{"formula": "MgGa", "sg": "#88", "case": "structure optimized with r2SCAN", "xc": "HSE06 + Boltzmann transport with a constant mean free path", "remark": "the same calculation in r2SCAN missed its lab check", "ordinary RH (B ∥ a, B → 0, 295 K) [×10⁻¹⁰ m³/C]": 1.45, "ordinary Hall resistivity per unit field ρH/B at 295 K for weak B along c (negative for electron-like conduction) [×10⁻¹⁰ m³/C]": 3.10, "orientationally averaged weak-field ordinary Hall coefficient at 295 K [×10⁻¹⁰ m³/C]": 2.00}
{"formula": "WCoB", "sg": "#62", "case": "after r2SCAN structural relaxation, unit cell with b < a < c", "xc": "r²SCAN+SOC + Boltzmann transport with a constant relaxation time", "remark": "the same calculation in r2SCAN missed its lab check on Hall coefficients for a constant mean free path", "ordinary RH (B ∥ a, B → 0, 295 K) [×10⁻¹⁰ m³/C]": 3.99, "low-field ordinary Hall constant at 295 K for a field applied along the b direction (positive if hole-like) [×10⁻¹⁰ m³/C]": 9.70, "ordinary Hall resistivity per unit field ρH/B at 295 K for weak B along c (negative for electron-like conduction) [×10⁻¹⁰ m³/C]": -16.6, "orientationally averaged weak-field ordinary Hall coefficient at 295 K [×10⁻¹⁰ m³/C]": -0.958}
{"formula": "Hf3Te2", "sg": "#139", "case": "structure optimized with r2SCAN", "xc": "PBEsol + Boltzmann transport with a constant relaxation time", "remark": "the same calculation in r2SCAN missed its lab check on Hall coefficients for a constant mean free path; without dispersion, so weakly bound layers or chains may lie too far apart; so anisotropic that a polycrystal's value can lie far from the mean", "ordinary RH (B ∥ a, B → 0, 295 K) [×10⁻¹⁰ m³/C]": 6.79, "ordinary Hall resistivity per unit field ρH/B at 295 K for weak B along c (negative for electron-like conduction) [×10⁻¹⁰ m³/C]": -3.70, "orientationally averaged weak-field ordinary Hall coefficient at 295 K [×10⁻¹⁰ m³/C]": 3.29}
{"formula": "Pd5ZnP", "sg": "#123", "case": "structure optimized with r2SCAN", "xc": "r²SCAN + Boltzmann transport with a constant relaxation time", "remark": "this method missed its lab check on Hall coefficients for a constant mean free path", "ordinary RH (B ∥ a, B → 0, 295 K) [×10⁻¹⁰ m³/C]": 1.51, "ordinary Hall resistivity per unit field ρH/B at 295 K for weak B along c (negative for electron-like conduction) [×10⁻¹⁰ m³/C]": -2.07, "orientationally averaged weak-field ordinary Hall coefficient at 295 K [×10⁻¹⁰ m³/C]": 0.319}
{"formula": "AlB2-type BaGa2", "sg": "P6/mmm", "case": "r2SCAN structure", "xc": "LAK + Boltzmann transport with a constant mean free path", "remark": "the same calculation in r2SCAN missed its lab check; the mean Hall coefficient's sign depends on the scattering that is assumed; so anisotropic that a polycrystal's value can lie far from the mean", "ordinary RH (B ∥ a, B → 0, 295 K) [×10⁻¹⁰ m³/C]": -16.0, "ordinary Hall resistivity per unit field ρH/B at 295 K for weak B along c (negative for electron-like conduction) [×10⁻¹⁰ m³/C]": 8.63, "orientationally averaged weak-field ordinary Hall coefficient at 295 K [×10⁻¹⁰ m³/C]": -7.81}
{"formula": "Zr5RuSb3", "sg": "P63/mcm", "case": "r2SCAN structure", "xc": "LAK + Boltzmann transport with a constant mean free path", "remark": "the same calculation in r2SCAN missed its lab check; the mean Hall coefficient's sign depends on the scattering that is assumed", "ordinary RH (B ∥ a, B → 0, 295 K) [×10⁻¹⁰ m³/C]": 3.78, "ordinary Hall resistivity per unit field ρH/B at 295 K for weak B along c (negative for electron-like conduction) [×10⁻¹⁰ m³/C]": -3.39, "orientationally averaged weak-field ordinary Hall coefficient at 295 K [×10⁻¹⁰ m³/C]": 1.39}
{"formula": "CaZn2Al2", "sg": "I4/mmm", "case": "r2SCAN structure", "xc": "r²SCAN + Boltzmann transport with a constant relaxation time", "remark": "this method missed its lab check on Hall coefficients for a constant mean free path", "ordinary RH (B ∥ a, B → 0, 295 K) [×10⁻¹⁰ m³/C]": 0.977, "ordinary Hall resistivity per unit field ρH/B at 295 K for weak B along c (negative for electron-like conduction) [×10⁻¹⁰ m³/C]": 0.352, "orientationally averaged weak-field ordinary Hall coefficient at 295 K [×10⁻¹⁰ m³/C]": 0.768}
{"formula": "TaNiB2", "sg": "#62", "case": "after r2SCAN structural relaxation, unit cell with b < a < c", "xc": "r²SCAN + Boltzmann transport with a constant relaxation time", "remark": "this method missed its lab check on Hall coefficients for a constant mean free path; a component's sign depends on the scattering that is assumed; so anisotropic that a polycrystal's value can lie far from the mean", "ordinary RH (B ∥ a, B → 0, 295 K) [×10⁻¹⁰ m³/C]": -1.42, "low-field ordinary Hall constant at 295 K for a field applied along the b direction (positive if hole-like) [×10⁻¹⁰ m³/C]": 7.91, "ordinary Hall resistivity per unit field ρH/B at 295 K for weak B along c (negative for electron-like conduction) [×10⁻¹⁰ m³/C]": 0.304, "orientationally averaged weak-field ordinary Hall coefficient at 295 K [×10⁻¹⁰ m³/C]": 2.26}
{"formula": "CaRhIn", "sg": "#62", "case": "after r2SCAN structural relaxation, unit cell with b < a < c", "xc": "LAK + Boltzmann transport with a constant relaxation time", "remark": "the same calculation in r2SCAN missed its lab check on Hall coefficients for a constant mean free path; a component's sign depends on the scattering that is assumed", "ordinary RH (B ∥ a, B → 0, 295 K) [×10⁻¹⁰ m³/C]": -0.145, "low-field ordinary Hall constant at 295 K for a field applied along the b direction (positive if hole-like) [×10⁻¹⁰ m³/C]": -4.02, "ordinary Hall resistivity per unit field ρH/B at 295 K for weak B along c (negative for electron-like conduction) [×10⁻¹⁰ m³/C]": 0.248, "orientationally averaged weak-field ordinary Hall coefficient at 295 K [×10⁻¹⁰ m³/C]": -1.31}
{"formula": "Zr2Cd", "sg": "I4/mmm", "xc": "PBEsol + Boltzmann transport with electron-phonon scattering", "remark": "the same calculation in r2SCAN missed its lab check on Hall coefficients for a constant mean free path", "ordinary RH (B ∥ a, B → 0, 295 K) [×10⁻¹⁰ m³/C]": 6.01, "ordinary Hall resistivity per unit field ρH/B at 295 K for weak B along c (negative for electron-like conduction) [×10⁻¹⁰ m³/C]": -0.647, "orientationally averaged weak-field ordinary Hall coefficient at 295 K [×10⁻¹⁰ m³/C]": 3.79, "Hall mobility μH limited by electron-phonon scattering (T = 295 K, from orientationally averaged quantities) [cm²/(V s)]": 14}
{"formula": "L12 LaSn3", "case": "structure optimized with r2SCAN", "xc": "LAK + Boltzmann transport with a constant relaxation time", "remark": "the same calculation in r2SCAN missed its lab check on Hall coefficients for a constant mean free path", "ordinary Hall effect (OHE) coefficient at 295 K (weak field, negative for electrons) [×10⁻¹⁰ m³/C]": -0.582}
{"formula": "YMg4Cu", "sg": "#65", "case": "r2SCAN-optimized geometry with lattice parameters c < a < b", "xc": "r²SCAN+SOC + Boltzmann transport with a constant relaxation time", "remark": "the same calculation in r2SCAN missed its lab check on Hall coefficients for a constant mean free path; a component's sign depends on the scattering that is assumed; so anisotropic that a polycrystal's value can lie far from the mean", "ordinary RH (B ∥ a, B → 0, 295 K) [×10⁻¹⁰ m³/C]": -0.338, "low-field ordinary Hall constant at 295 K for a field applied along the b direction (positive if hole-like) [×10⁻¹⁰ m³/C]": 0.273, "ordinary Hall resistivity per unit field ρH/B at 295 K for weak B along c (negative for electron-like conduction) [×10⁻¹⁰ m³/C]": -0.595, "orientationally averaged weak-field ordinary Hall coefficient at 295 K [×10⁻¹⁰ m³/C]": -0.220}
{"formula": "Ca3Ni4Ga4", "sg": "#217", "case": "structure optimized with r2SCAN", "xc": "r²SCAN + Boltzmann transport with a constant relaxation time", "remark": "this method missed its lab check on Hall coefficients for a constant mean free path", "ordinary Hall effect (OHE) coefficient at 295 K (weak field, negative for electrons) [×10⁻¹⁰ m³/C]": -2.87}
{"formula": "YAu3", "sg": "#59", "case": "r²SCAN meta-GGA geometry, axes labelled b, c, a from longest to shortest", "xc": "r²SCAN+SOC + Boltzmann transport with a constant relaxation time", "remark": "the same calculation in r2SCAN missed its lab check on Hall coefficients for a constant mean free path; the mean Hall coefficient's sign depends on the scattering that is assumed", "ordinary RH (B ∥ a, B → 0, 295 K) [×10⁻¹⁰ m³/C]": -4.58, "low-field ordinary Hall constant at 295 K for a field applied along the b direction (positive if hole-like) [×10⁻¹⁰ m³/C]": -3.81, "ordinary Hall resistivity per unit field ρH/B at 295 K for weak B along c (negative for electron-like conduction) [×10⁻¹⁰ m³/C]": 0.953, "orientationally averaged weak-field ordinary Hall coefficient at 295 K [×10⁻¹⁰ m³/C]": -2.48}
{"formula": "Rh3Te4", "sg": "#12", "case": "relaxed using the r2SCAN functional, b the shortest axis and a the longest", "xc": "LAK + Boltzmann transport with a constant mean free path", "remark": "the same calculation in r2SCAN missed its lab check; a component's sign depends on the scattering that is assumed", "orientationally averaged weak-field ordinary Hall coefficient at 295 K [×10⁻¹⁰ m³/C]": 3.43}
{"formula": "LaSn2", "sg": "#65", "case": "r²SCAN meta-GGA geometry, axes labelled b, c, a from longest to shortest", "xc": "PBEsol + Boltzmann transport with a constant relaxation time", "remark": "the same calculation in r2SCAN missed its lab check on Hall coefficients for a constant mean free path", "ordinary RH (B ∥ a, B → 0, 295 K) [×10⁻¹⁰ m³/C]": 7.41, "low-field ordinary Hall constant at 295 K for a field applied along the b direction (positive if hole-like) [×10⁻¹⁰ m³/C]": -3.89, "ordinary Hall resistivity per unit field ρH/B at 295 K for weak B along c (negative for electron-like conduction) [×10⁻¹⁰ m³/C]": 2.14, "orientationally averaged weak-field ordinary Hall coefficient at 295 K [×10⁻¹⁰ m³/C]": 1.89}
{"formula": "hexagonal TaB2", "case": "structure optimized with r2SCAN", "xc": "PBEsol + Boltzmann transport with a constant relaxation time", "remark": "the same calculation in r2SCAN missed its lab check on Hall coefficients for a constant mean free path", "ordinary RH (B ∥ a, B → 0, 295 K) [×10⁻¹⁰ m³/C]": -1.19, "ordinary Hall resistivity per unit field ρH/B at 295 K for weak B along c (negative for electron-like conduction) [×10⁻¹⁰ m³/C]": -0.937, "orientationally averaged weak-field ordinary Hall coefficient at 295 K [×10⁻¹⁰ m³/C]": -1.11}
{"formula": "Na3Hg2", "sg": "#136", "case": "structure optimized with r2SCAN", "xc": "r²SCAN+SOC + Boltzmann transport with a constant mean free path", "remark": "the same calculation in r2SCAN missed its lab check; so anisotropic that a polycrystal's value can lie far from the mean", "ordinary RH (B ∥ a, B → 0, 295 K) [×10⁻¹⁰ m³/C]": 2.64, "ordinary Hall resistivity per unit field ρH/B at 295 K for weak B along c (negative for electron-like conduction) [×10⁻¹⁰ m³/C]": -17.0, "orientationally averaged weak-field ordinary Hall coefficient at 295 K [×10⁻¹⁰ m³/C]": -3.90}
{"formula": "B2 YCu", "case": "structure optimized with r2SCAN", "xc": "HSE06 + Boltzmann transport with a constant relaxation time", "remark": "the same calculation in r2SCAN missed its lab check on Hall coefficients for a constant mean free path", "ordinary Hall effect (OHE) coefficient at 295 K (weak field, negative for electrons) [×10⁻¹⁰ m³/C]": 1.06}
{"formula": "Sc3RhC4", "sg": "#12", "case": "r2SCAN-optimized geometry with lattice parameters c < a < b", "xc": "PBEsol + Boltzmann transport with a constant relaxation time", "remark": "the same calculation in r2SCAN missed its lab check on Hall coefficients for a constant mean free path; so anisotropic that a polycrystal's value can lie far from the mean", "orientationally averaged weak-field ordinary Hall coefficient at 295 K [×10⁻¹⁰ m³/C]": 12.1}
{"formula": "Ir3Sn7", "sg": "#229", "case": "structure optimized with r2SCAN", "xc": "r²SCAN+SOC + Boltzmann transport with a constant mean free path", "remark": "the same calculation in r2SCAN missed its lab check", "ordinary Hall effect (OHE) coefficient at 295 K (weak field, negative for electrons) [×10⁻¹⁰ m³/C]": 85.4}
{"formula": "LuAuGe", "sg": "#186", "case": "structure optimized with r2SCAN", "xc": "LAK + Boltzmann transport with a constant mean free path", "remark": "the same calculation in r2SCAN missed its lab check; the mean Hall coefficient's sign depends on the scattering that is assumed", "ordinary RH (B ∥ a, B → 0, 295 K) [×10⁻¹⁰ m³/C]": -82.5, "ordinary Hall resistivity per unit field ρH/B at 295 K for weak B along c (negative for electron-like conduction) [×10⁻¹⁰ m³/C]": -1.27, "orientationally averaged weak-field ordinary Hall coefficient at 295 K [×10⁻¹⁰ m³/C]": -55.5}
{"formula": "Be4B", "sg": "#129", "case": "structure optimized with r2SCAN", "xc": "r²SCAN + Boltzmann transport with a constant relaxation time", "remark": "this method missed its lab check on Hall coefficients for a constant mean free path; so anisotropic that a polycrystal's value can lie far from the mean", "ordinary RH (B ∥ a, B → 0, 295 K) [×10⁻¹⁰ m³/C]": 0.567, "ordinary Hall resistivity per unit field ρH/B at 295 K for weak B along c (negative for electron-like conduction) [×10⁻¹⁰ m³/C]": -1.05, "orientationally averaged weak-field ordinary Hall coefficient at 295 K [×10⁻¹⁰ m³/C]": 0.026}
{"formula": "YZnGa", "sg": "P63/mmc", "case": "r2SCAN structure", "xc": "r²SCAN + Boltzmann transport with a constant relaxation time", "remark": "this method missed its lab check on Hall coefficients for a constant mean free path; a component's sign depends on the scattering that is assumed", "ordinary RH (B ∥ a, B → 0, 295 K) [×10⁻¹⁰ m³/C]": 2.44, "ordinary Hall resistivity per unit field ρH/B at 295 K for weak B along c (negative for electron-like conduction) [×10⁻¹⁰ m³/C]": 3.87, "orientationally averaged weak-field ordinary Hall coefficient at 295 K [×10⁻¹⁰ m³/C]": 2.92}